Q: What does rev-vdW-DF2 give for the (11-20) surface plane of hexagonal AsHf4P2Sb (P-6m2) (thickness t = 7.4 Å) (remark: doubtful: it includes the strain energy of another functional's geometry)?
A: The surface energy is 1.85 J/m².

Q: What does HISS+SOC give for the (11-20) surface plane of trigonal Al2As2BP (P3m1) (thickness t = 5.6 Å) (remark: doubtful: it includes the strain energy of another functional's geometry)?
A: The surface energy is 0.53 J/m².

Q: What does HSE give for the (010) surface plane of orthorhombic O2PdRb2 (Immm) (thickness t = 9.2 Å)?
A: The surface energy is 0.94 J/m².

Q: What does DFT-LDA give for the (010) surface plane of monoclinic Al2Ga3N2Sb3 (Cm) (thickness t = 5.7 Å)?
A: The surface energy is 0.42 J/m².

Task: estimate the r²SCAN result for the (010) surface plane of monoclinic MgSSe3Zn3 (Cm) (thickness t = 4.0 Å).
Answer: surface energy 0.38 J/m²

Task: estimate the rev-vdW-DF2 result for the (010) surface of ScPd6Ga2 (C2/m) (9.0 Å film) (remark: doubtful: it includes the strain energy of another functional's geometry).
Answer: surface energy 1.33 J/m²

Q: What does HSE give for the (101) surface plane of tetragonal As2CsRu2 (I4/mmm) (thickness t = 11.6 Å) (remark: doubtful: it includes the strain energy of another functional's geometry)?
A: The surface energy is 1.04 J/m².

Q: What does GGA-PBEsol give for the (001) surface plane of tetragonal GeTe4Y5 (I4/m) (thickness t = 6.0 Å)?
A: The surface energy is 0.50 J/m².

Task: estimate the GGA-PBEsol result for the (110) surface plane of tetragonal Co3Ti4W (P4/mmm) (thickness t = 10.7 Å).
Answer: surface energy 2.31 J/m²

Q: What does WC give for the (11-20) surface plane of trigonal ordered AlP0.25As0.75 (P3m1) (thickness t = 9.9 Å) (remark: doubtful: it includes the strain energy of another functional's geometry)?
A: The surface energy is 0.75 J/m².

Task: estimate the r2SCAN+D3(BJ) result for the (110) surface plane of monoclinic IrMg2Zn2 (C2/c) (thickness t = 8.5 Å).
Answer: surface energy 1.39 J/m²

Q: What does r²SCAN give for the (100) surface of La4YSn3 (I4/mcm) (12.4 Å film)?
A: The surface energy is 0.96 J/m².

Q: What does HSE give for the (10-11) surface plane of rhombohedral CsSrBr3 (cesium strontium bromide) (R-3) (thickness t = 13.4 Å)?
A: The surface energy is 0.17 J/m².

Q: What does MACE-MPA-0 (machine-learned potential) give for the (11-20) surface of Mg4IrPdIn2 (P-6m2) (4.6 Å film)?
A: The surface energy is 0.73 J/m².

Q: What does HSE give for the (010) surface of Ti2Al (Pnma) (9.0 Å film) (remark: doubtful: it includes the strain energy of another functional's geometry)?
A: The surface energy is 2.19 J/m².

Task: estimate the r2SCAN+SOC result for the (110) surface plane of tetragonal ordered W0.1Mo0.9 (P4/mmm) (thickness t = 4.4 Å) (remark: doubtful: it includes the strain energy of another functional's geometry).
Answer: surface energy 2.94 J/m²